Simulation summary

Task: estimate the r²SCAN+U result for Ca₄NiO₅ (calcium nickel oxide) (P-3m1).
Answer: net spin moment 0.00 μB/atom

Task: estimate the r²SCAN result for a (1 0 0) slab of AlClF₄ (P2₁/c).
Answer: surface formation energy 0.31 J m-2

Q: What does PBEsol give for LaPaB₈ (lanthanum protactinium boride) (P4₂/mnm)?
A: The E_form is -0.59 eV atom⁻¹.

Q: What does r²SCAN+rVV10 give for Li3MnBiTe (R-3m)?
A: The incompressibility is 32 GPa.